When Hf2Zr3Ti2N7 (space group C2/m) (-2% strain applied along the [001] axis) is calculated with DFT (PBEsol), the volume is 10.9 Å³/atom. We ran DFT (PBEsol) on LiInHf2O6 (space group R3) and found that its volume is 12.0 Å³/atom.